DFT results

When AuNaO2 (Cmcm) (+2% [010] uniaxial strain) is calculated with AM05 (remark: doubtful), the hole effective mass (harmonic mean over directions) is 2.124 mₑ.

When TiNiCa3O6 (R-3c) (using the Ca3NiMnO6 cell parameters) is calculated with HSE06, the calculated energy band gap is 4.54 eV.

When SnCd2S3 (C2/m) (C2/m-type ordering) is calculated with r2SCAN, the electron effective mass is 0.24 mₑ.

When Ta2W3 (R-3m) (-4.5% uniaxial strain along [0001]) is calculated with EAM (force field), the strain energy per atom is 40.38 meV per atom and the applied uniaxial stress (σ > 0 for tension) is -18.41 GPa.

When Na3Ba3P2Bi (P-62m) (under an applied pressure of 3 GPa) is calculated with HSE06, the calculated minimum direct band gap is 1.327 eV and the hole effective mass (harmonic mean over directions) is 0.352 mₑ.

We ran PBEsol on W3VO8 (Immm) (-3.6% [001] uniaxial strain) and found that its electronic DOS in a window of about ±0.4 eV centered on the Fermi energy is 0.412 states/eV per atom, its spin polarization near the Fermi level is 4.14 %, its largest atomic spin magnetic moment is 0.960 Bohr magnetons, its strain energy per atom is 25.96 meV per atom and its applied uniaxial stress (σ > 0 for tension) is -20.91 GPa.

We ran r²SCAN+D3(BJ) on C2Cl6Zn (P2_1/c) (under an applied pressure of 2 GPa) and found that its electron effective mass is 1.15 mₑ.

When Cd2Pb3Sn3S8 (Pmm2) (+0.5% uniaxial strain along [100]) is calculated with PBEsol, the calculated energy band gap is 0.00 eV.

When Al4CuAg2 (R3m) is calculated with HSE06, the volume per atom is 15.9 Å^3/atom.

When Co4Ni5 (I4/mmm) is calculated with SOGGA (remark: doubtful: it includes the strain energy of another functional's geometry), the formation energy per atom is -0.01 eV per atom.

When Cu5Ta (P-62m) is calculated with PBEsol, the electronic DOS in a window of about ±0.2 eV centered on the Fermi energy is 0.428 states/eV per atom and the energy difference ΔE with respect to the P4/mmm phase is 25.08 meV per atom.

We ran SCAN+rVV10 on TiTe3 (P4/mmm) and found that its calculated energy band gap is 0.00 eV.

When Ga4P3Bi (I-42m) is calculated with r2SCAN, the hole effective mass (harmonic mean over directions) is 0.148 mₑ and the median photon energy hν for optical transitions is 3.962 eV.

We ran rev-vdW-DF2 on MnS6F2 (C2/m) (treated as non-magnetic) and found that its energy relative to the FM-initialized state is 1621 meV per Mn atom.

We ran DD-PBE0 on C4H2N10O7 (Pc) (at 3 GPa) and found that its calculated energy band gap is 4.16 eV.

When FeBiO (R-3m) is calculated with HSE06, the largest atomic spin magnetic moment is 3.868 Bohr magnetons.

We ran PBEsol on Co3CuInBi (P3m1) and found that its formation energy per atom is 0.29 eV per atom.

We ran LAK on BaCaBiBr (R-3m) and found that its calculated minimum direct band gap is 2.033 eV.

We ran rSCAN on PtCo3Fe4B4 (Amm2) and found that its net magnetic moment μ is 1.14 Bohr magnetons per atom.

We ran PET-OMAD-S (machine-learned potential) on CoTi3Hf3SeS (P-6) (under biaxial strain of +0.8% in the (0001) plane) and found that its strain energy per atom is 1.164 meV per atom and its average of the two in-plane principal stresses (tension taken as positive) is 1.520 GPa.

We ran HSE06 on rhombohedral MoLu6O12 (R-3) and found that its calculated energy band gap is 3.62 eV.

We ran r2SCAN on AlS2 (P-1) (remark: doubtful: it includes the strain energy of another functional's geometry) and found that its formation energy per atom is -0.94 eV per atom.

We ran HSE06+D3 on Ga5Al3TeSe7 (P3m1) and found that its electron effective mass is 0.56 mₑ.

We ran r2SCAN on PbSnRu (Ima2) and found that its electronic DOS in a window of about ±0.2 eV centered on the Fermi energy is 0.709 states/eV per atom.

When Cs3Rb2AuBiSb (R3m) is calculated with r2SCAN (remark: doubtful), the hole effective mass (harmonic mean over directions) is 1.027 mₑ.

We ran PBEsol+DMFT on full-Heusler GaCo2Zr (under biaxial strain of -1% in the (001) plane) and found that its largest local d moment surviving at long times in the paramagnet is 0.381 Bohr magnetons, its largest instantaneous d-shell moment m_inst is 1.437 Bohr magnetons and its QP mass enhancement is 1.715.

We ran HSE06 on Cu4CoTa (F-43m) and found that its volume per atom is 12.3 Å^3/atom.

When CaSeO3 (P2_1/c) (under biaxial strain of -0.75% in the (010) plane) is calculated with r²SCANh, the calculated minimum direct band gap is 5.835 eV.

When Al2Ga2N3P (R3m) (under biaxial strain of +1% in the (0001) plane) is calculated with LAK, the calculated energy band gap is 0.00 eV.

We ran HSE06 on Al4CuCo2Ni (R-3m) (remark: doubtful: it includes the strain energy of another functional's geometry) and found that its formation energy per atom is -0.39 eV per atom.

When Co7Sn (Fm-3m) (+2.4% uniaxial strain along [110]) is calculated with LAK, the electronic DOS in a window of about ±0.2 eV centered on the Fermi energy is 0.625 states/eV per atom, the spin polarization near the Fermi level is -56.55 % and the largest atomic spin magnetic moment is 2.072 Bohr magnetons.

When AlZnAgSe3 (Cc) is calculated with PET-OMAD-S (machine-learned potential), the volume per atom is 23.5 Å^3/atom.